When KCu15Zn8Si8Te16S16 in P1 (no spin) is calculated with r2SCANh, the ρ is 5.00 g/cm³.

When Ni7B3 in P6_3mc is calculated with DFT-r2SCAN, the ρ is 8.23 g/cm³, the E_compound − E_competing phases is 15 meV atom⁻¹, the atomisation energy per atom is 5.37 eV/atom and the density of states at the Fermi energy is 0.48 per eV per atom.

We ran r2SCAN+rVV10 on Ag8Te in P4/nmm and found that its ρ is 9.54 g/cm³, its E_compound − E_competing phases is 46 meV atom⁻¹, its atomisation energy per atom is 3.08 eV/atom and its density of states at the Fermi energy is 0.34 per eV per atom.

When La3YIr2 in R-3m is calculated with DFT-r2SCAN, the ρ is 7.84 g/cm³, the atomisation energy per atom is 5.69 eV/atom and the density of states at the Fermi energy is 0.88 per eV per atom.

When ScInI6 in P-31m is calculated with DFT-r2SCAN, the ρ is 4.44 g/cm³, the E_compound − E_competing phases is 40 meV atom⁻¹ and the atomisation energy per atom is 2.75 eV/atom.

When Hf2NbRh2B3 in Cmcm is calculated with DFT-PBEsol, the ρ is 11.51 g/cm³, the E_compound − E_competing phases is 110 meV atom⁻¹ and the density of states at the Fermi energy is 0.59 per eV per atom.

We ran DFT-r2SCAN on Ti4GaGe3Sb3Te in Pm and found that its ρ is 7.03 g/cm³, its E_compound − E_competing phases is 108 meV atom⁻¹, its atomisation energy per atom is 4.02 eV/atom and its density of states at the Fermi energy is 0.54 per eV per atom.

We ran DFT-r2SCAN on TcBe3 in P6_3/mmc and found that its ρ is 5.44 g/cm³, its E_compound − E_competing phases is 127 meV atom⁻¹, its atomisation energy per atom is 4.62 eV/atom and its density of states at the Fermi energy is 0.38 per eV per atom.

When Ti6Cu8O3 in P-3 is calculated with DFT-r2SCAN, the ρ is 6.92 g/cm³, the atomisation energy per atom is 4.90 eV/atom and the density of states at the Fermi energy is 0.695 per eV per atom.

We ran r2SCAN+rVV10 on zinc azide in P2_1/c and found that its ρ is 2.66 g/cm³, its E_compound − E_competing phases is 405 meV atom⁻¹ and its atomisation energy per atom is 4.00 eV/atom.

When Na7C18(BH4)3 in P3m1 is calculated with r2SCAN+rVV10, the ρ is 1.69 g/cm³, the E_compound − E_competing phases is 31 meV atom⁻¹, the atomisation energy per atom is 5.01 eV/atom and the density of states at the Fermi energy is 0.15 per eV per atom.

When Pt3Al2Si4 in P-3m1 is calculated with DFT-r2SCAN, the ρ is 8.58 g/cm³, the E_compound − E_competing phases is 23 meV atom⁻¹, the atomisation energy per atom is 5.43 eV/atom and the density of states at the Fermi energy is 0.23 per eV per atom.